Within DFT-HSE06, rhombohedral Li3YCl6 [No. 146] is found to have a computed band gap of 6.45 eV.